DFT-HSE06 predicts that the (010) monoclinic GaNi$_{4}$Ta surface (C2/m, #12) (film 3.9 angstroms in thickness) has an electron work function of 4.69 eV.
DFT-r2SCAN gives cubic Ba$_{2}$IrNiO$_{6}$ (Fm$\bar{3}$m, #225) a cell parameter a of 8.047 angstrom.